HSE06 hybrid DFT gives a V_Ga[0] center (site 3 of 3) in Ga3Al2As4Sb (space group #8) (cell size N_atoms = 30) a calculated largest gap near EF of 0.521 eV and a calculated HOMO-LUMO gap of 0.000 eV.